Computed values

Crystal	Space group	System	Theory	Result
BaSi2O2N2	Pbcn	-	HSE06 hybrid DFT	calculated least direct gap 4.44 eV
MnAsO4	P2_1/c, #14	transition: Curie	HSE06 fit to orders	Curie-Weiss temperature by the fit to orders in HSE06 2 K